Calculated properties

DFT (r2SCAN) run on Zr2Co3Ge (R-3m) finished: L* = 80, CIELAB a* = 0.00, CIELAB b* = -3, CIE 1976 a,b chroma = 3
r2SCAN+rVV10 run on Bi2AuF12 (P-1) finished: abs(m_spin) on Au (SOC) = 0.54 Bohr magnetons
DFT (r2SCAN) run on orthorhombic perovskite NdRhO3 finished: average Nd Bader charge = 2.22 e, average Rh Bader charge = 1.30 e, average O Bader charge = -1.17 e
DFT (r2SCAN) run on Am1 Cu2 La1 O6 Sr1 (I4mm, #107) finished: splitting between the top valence band and the next same-spin band = 0.06 eV
DFT (r2SCAN) run on Mn3 Pd3 Pt2 (Cmmm, #65) finished: distance between the nearest manganese and platinum atoms = 2.66 Å, distance between the nearest manganese and palladium atoms = 2.72 Å
r2SCAN+rVV10 run on Cs2LiGdBr6 (Fm-3m) finished: mean Bader basin volume V_Bader of Cs = 38.9 Å3, mean Bader basin volume V_Bader of Li = 3.9 Å3, mean Bader basin volume V_Bader of Gd = 16.6 Å3, mean Bader basin volume V_Bader of Br = 39.1 Å3
DFT (r2SCAN) run on ammonium dihydrogen phosphate (NH6PO4) (I-42d, #122) finished: mass density = 1.84 g/cm^3; vs expt.: density 1.8 g/cm³ (printed as specific gravity)
DFT (r2SCAN) run on Ag1 Au3 Ca2 (Cm, #8) finished: reflectivity (450 nm) = 57 %, reflectivity (550 nm) = 60 %, reflectivity (633 nm) = 52 %, reflectivity (650 nm) = 50 %